Calculated properties

AlWN2 in P3m1, under biaxial strain of +1.2% in the (0001) plane by PET-OMAD-S (machine-learned potential) → energy relative to the unstrained cell 6.256 meV/atom, mean in-plane stress, positive in tension 7.200 GPa
AlCoRuNb in P4mm, under biaxial strain of -2.4% in the (001) plane by PBE (remark: doubtful) → energy relative to the unstrained cell 15.75 meV/atom
SnAl6ZnN8 in Pm, ε = -4.5% along [010], all other strain components zero by SevenNet-l3i5 (machine-learned potential) → energy relative to the unstrained cell 23.73 meV/atom, uniaxial stress, positive in tension -15.44 GPa
Ge2Si in I-4m2, under biaxial strain of -1% in the (110) plane by PET-MAD-S 1.6 (machine-learned potential) → energy relative to the unstrained cell 1.612 meV/atom, mean in-plane stress, positive in tension -1.218 GPa
Na2HCl in R-3m, +1% biaxial strain in the (0001) plane by LDA → energy relative to the unstrained cell 0.578 meV/atom, mean in-plane stress, positive in tension 0.530 GPa
Ru3VZr2Si3 in Amm2, under biaxial strain of -2.4% in the (001) plane by MACE-MPA-0 (machine-learned potential) → energy relative to the unstrained cell 18.23 meV/atom, mean in-plane stress, positive in tension -8.231 GPa
AgNi in R-3m, under biaxial strain of +3% in the (11-20) plane by r2SCAN (remark: doubtful: it includes the strain energy of another functional's geometry) → energy relative to the unstrained cell 31.61 meV/atom
AgScS2 in R3m, +1.5% shear deformation between [0001] and [11-20] by PET-OMAD-S (machine-learned potential) → energy relative to the unstrained cell 0.257 meV/atom, shear stress 0.260 GPa
GeSi5 in C2/m, under biaxial strain of +1.2% in the (100) plane by PBEsol → energy relative to the unstrained cell 3.119 meV/atom, mean in-plane stress, positive in tension 2.043 GPa
GaAlAsSb in R3m, +1% biaxial strain in the (10-10) plane by PET-MAD-S 1.6 (machine-learned potential) → energy relative to the unstrained cell 2.065 meV/atom, mean in-plane stress, positive in tension 1.217 GPa
BiNbLi2O6 in R-3, under biaxial strain of -3% in the (11-20) plane by PBEsol → energy relative to the unstrained cell 17.29 meV/atom, mean in-plane stress, positive in tension -8.531 GPa
ordered AlSe0.5S0.5 in P-6m2, under biaxial strain of -2.25% in the (0001) plane by PET-OMAD-S+D3(BJ) (machine-learned potential) → energy relative to the unstrained cell 8.630 meV/atom, mean in-plane stress, positive in tension -2.959 GPa
tetragonal perovskite monostrontium ruthenate in I4/mcm, under biaxial strain of +0.8% in the (001) plane by MACE-MPA-0 (machine-learned potential) → energy relative to the unstrained cell 0.844 meV/atom, mean in-plane stress, positive in tension 1.340 GPa
MgCdZn4S6 in R3m, +0.5% biaxial strain in the (11-20) plane by MACE-MPA-0 (machine-learned potential) → energy relative to the unstrained cell 0.372 meV/atom, mean in-plane stress, positive in tension 0.550 GPa
ordered Cd0.5Zn0.5S in P3m1, under biaxial strain of +2.4% in the (0001) plane by PBEsol → energy relative to the unstrained cell 8.291 meV/atom, mean in-plane stress, positive in tension 2.415 GPa
ordered Zr0.5Ti0.5O2 in Cm, biaxially strained by +3% in the (001) plane, cell otherwise fixed by PET-OMat-S+D3(BJ) (machine-learned potential) (remark: doubtful) → energy relative to the unstrained cell 26.38 meV/atom, mean in-plane stress, positive in tension 9.491 GPa
VAgK2Se4 in Fddd, biaxially strained by -3% in the (001) plane, cell otherwise fixed by PBEsol → energy relative to the unstrained cell 10.64 meV/atom, mean in-plane stress, positive in tension -2.176 GPa
CuSnO2, two-dimensional crystal, uniaxial Δa/a0 = +1.6% at fixed transverse dimensions, with a the shortest lattice vector by PBE → energy relative to the unstrained cell 2.063 meV/atom, uniaxial stress, positive in tension 1.062 N/m
Sc4YN5 in Immm, +1.5% shear deformation between [100] and [010] by PBEsol → energy relative to the unstrained cell 1.283 meV/atom, shear stress 2.311 GPa
anti-Ruddlesden–Popper Bi2Ca4O, +3% strain applied along the [001] axis by PBEsol → energy relative to the unstrained cell 4.772 meV/atom, uniaxial stress, positive in tension 2.012 GPa
AgSbSeTe in P3m1, biaxially strained by +2% in the (0001) plane, cell otherwise fixed by MACE-MPA-0 (machine-learned potential) → energy relative to the unstrained cell 7.095 meV/atom, mean in-plane stress, positive in tension 2.031 GPa
PtCoFe6 in P4/mmm, under biaxial strain of +3% in the (001) plane by PET-OMat-S (machine-learned potential) → energy relative to the unstrained cell 11.96 meV/atom, mean in-plane stress, positive in tension 5.177 GPa
TaNb5Mo6Al4 in C2, +2.4% biaxial strain in the (001) plane, other dimensions held by SevenNet-l3i5 (machine-learned potential) → energy relative to the unstrained cell 24.66 meV/atom, mean in-plane stress, positive in tension 9.502 GPa
sodium cobalt oxide (NaCoO2) in Pmmn, +2% strain applied along the [001] axis by MACE-MPA-0+D3(BJ) (machine-learned potential) → energy relative to the unstrained cell 1.908 meV/atom, uniaxial stress, positive in tension 2.876 GPa